First-principles data

According to r²SCAN+U, Ba<sub>2</sub>Np<sub>2</sub>O<sub>7</sub> (Imma) has a hull distance of 15 meV atom⁻¹ and a density ρ of 7.59 g/cc.
At the r2SCAN level, ScHf5Zr2 (Fmm2) shows an average Bader charge of Sc of 1.23 e, an average Bader charge of Hf of -0.38 e and an average Bader charge of Zr of 0.34 e.
According to r2SCAN, Ge<sub>2</sub>Pd<sub>3</sub>Y<sub>2</sub> (C2/m) has a main component V<sub>zz</sub> of the EFG tensor at Y of 3.63 ×10²¹ V/m², a η<sub>Q</sub>(Y) of 0.50, a main component V<sub>zz</sub> of the EFG tensor at Ge of -5.45 ×10²¹ V/m², a η<sub>Q</sub>(Ge) of 0.41, an unsigned quadrupole coupling constant (QCC) of Ge of 25.8 MHz and a highest-frequency Ge NQR line of 4.24 MHz.
According to r²SCAN+rVV10, Ac<sub>2</sub>K<sub>3</sub>NpSe<sub>6</sub> (C2/m) has a K 3p PDOS per atom integrated over occupied states of 6.0, a potassium 3p band centre (filled states only, valence band top at zero) of -13.98 eV, an Ac 6d PDOS per atom integrated over occupied states of 1.8, an Ac 5f PDOS per atom integrated over occupied states of 0.4, an actinium 5f band centre (filled states only, valence band top at zero) of -2.45 eV and a Np 6d PDOS per atom integrated over occupied states of 1.8.
At the r2SCAN level, Bi<sub>2</sub>BrLaO<sub>4</sub> (P4/mmm) shows a mean atomic volume of 19 A^3/atom.
According to r2SCAN, Zr4In2N (I41/amd) has a formation energy from the elements of -0.8 eV atom⁻¹.
At the r²SCAN+rVV10 level, S<sub>3</sub>SbTl<sub>3</sub> (R3m) shows a main component V<sub>zz</sub> of the EFG tensor at Tl of -11.6 ×10²¹ V/m², a η<sub>Q</sub>(Tl) of 0.26, a main component V<sub>zz</sub> of the EFG tensor at Sb of -25.0 ×10²¹ V/m², a η<sub>Q</sub>(Sb) of 0.00, an unsigned quadrupole coupling constant (QCC) of Sb of 329 MHz and a highest-frequency Sb NQR line of 98.6 MHz.
At the r²SCAN+rVV10 level, Ag<sub>2</sub>Se<sub>4</sub>Te<sub>3</sub> (C2/c) shows a minimum Te–Se interatomic distance of 2.51 Å and a minimum Ag–Se interatomic distance of 2.66 Å.
According to r2SCAN, AgCu2PdF8 (C2/m) has a calculated electronic band gap of 0.0 eV.
According to r²SCAN shifted to the HSE06 gap, CsHgHF6 (Cm) has a n(0) of 1.69, an electronic dielectric constant of 2.87, a refractive index at 589 nm of 1.84, a birefringence Δn at long wavelengths of 0.393, a birefringence at a wavelength of 589 nm of 0.566 and an E<sub>onset</sub> (direct absorption, α = 1/μm) of 2.13 eV.
At the r²SCAN+rVV10 shifted to the HSE06 gap level, Ca<sub>2</sub>Sb<sub>2</sub>Zn (Cmc2<sub>1</sub>) shows a calculated absorption edge offset above E<sub>g</sub> of 0.39 eV, an E<sub>onset</sub> (direct absorption, α = 10/μm) of 2.29 eV, an absorption coefficient at 589 nm from direct transitions of 5.4 per μm and an ideal PCE at 0.5 μm absorber thickness (direct transitions only) of 15.3 %.
According to r2SCAN, YCuBN (P4/nmm) has a C<sub>11</sub> of 263 GPa, a C<sub>12</sub> of 139 GPa, a C<sub>13</sub> of 92.2 GPa, a C<sub>33</sub> of 365 GPa, a C<sub>44</sub> of 108 GPa and a C<sub>66</sub> of 128 GPa.
According to r²SCAN+rVV10, C<sub>15</sub>H<sub>16</sub>Br<sub>2</sub>Cl<sub>2</sub>O<sub>4</sub>V (P2/c) has an average Bader charge of V of 1.57 e, an average Bader charge of H of 0.11 e, an average Bader charge of C of 0.20 e, an average Bader charge of O of -1.19 e, an average Bader charge of Br of -0.57 e and an average Bader charge of Cl of -0.25 e.
At the r²SCAN+rVV10 level, C<sub>6</sub>H<sub>4</sub>MoN<sub>6</sub>O<sub>8</sub>Zn<sub>2</sub> (I-42m) shows a formation energy from the elements of -0.5 eV atom⁻¹.
At the HSE06 level, O<sub>7</sub>Pr<sub>3</sub>Sb (Cmcm) (remark: 4f levels left out) shows a calculated smallest direct band-gap energy E<sub>g</sub>,dir of 4.82 eV, a bandgap calculated with spin–orbit coupling (SOC) of 4.54 eV and a calculated minimum direct band gap with spin-orbit coupling of 4.80 eV.
According to r²SCAN+rVV10, Ga2TeS4 (I4/m) has a B/G ratio of 1.09, a compressional wave velocity of 3.95 km/s, a transverse sound velocity of 2.54 km/s, an average speed of sound of 2.79 km/s, a Debye temperature θ<sub>D</sub> of 292 K and an amorphous limit of the lattice thermal conductivity of 0.62 W/m-K.
According to r2SCAN, Ni<sub>3</sub>Si (I4/mmm) has a ρλ along the worst axis of 12.7 ×10⁻¹⁶ Ω m².
At the r2SCAN level, FeW<sub>3</sub> (Cmmm) shows a mean atomic volume of 15 A^3/atom.
According to r2SCAN, SrMgPt (Pnma) has a CIELAB lightness of 81, a color coordinate a* of -4, a b* value of 13 and a C* of 14.
At the r2SCAN level, ScTiSnC (P-3m1) shows a main component V<sub>zz</sub> of the EFG tensor at Sc of 1.76 ×10²¹ V/m², a η<sub>Q</sub>(Sc) of 0.00, an unsigned quadrupole coupling constant (QCC) of Sc of 9.37 MHz, a highest-frequency Sc NQR line of 2.01 MHz, a main component V<sub>zz</sub> of the EFG tensor at Ti of 1.40 ×10²¹ V/m² and a η<sub>Q</sub>(Ti) of 0.00.
According to HSE06, Sr2(CN2)F2 (P-3m1) has a calculated smallest direct band-gap energy E<sub>g</sub>,dir of 5.00 eV and a bandgap calculated with spin–orbit coupling (SOC) of 4.99 eV.
At the r²SCAN+rVV10 level, Co<sub>2</sub>La<sub>6</sub>Pd (P-31m) shows an average Bader charge of La of 0.76 e, an average Bader charge of Co of -1.51 e and an average Bader charge of Pd of -1.56 e.
According to r2SCAN, ordered Hf<sub>0.25</sub>Zr<sub>0.75</sub> (Pmmn) has an average Bader volume of Hf of 27.5 Å^3 and an average Bader volume of Zr of 21.8 Å^3.
According to r²SCAN+rVV10 shifted to the HSE06 gap, Cl<sub>6</sub>Cs<sub>2</sub>NaRu (P-3m1) has a calculated absorption edge offset above E<sub>g</sub> of 0.03 eV, an E<sub>onset</sub> (direct absorption, α = 10/μm) of 4.34 eV, an absorption coefficient at 589 nm from direct transitions of 0.00 per μm and an ideal PCE at 0.5 μm absorber thickness (direct transitions only) of 8.2 %.